Simulation summary

Q: What does PET-OMAD-S (machine-learned potential) give for Au2Rb2SeS [Amm2, #38]?
A: The mixing energy relative to RbAuS and RbAuSe in the Cmcm structure is 1.860 meV/atom.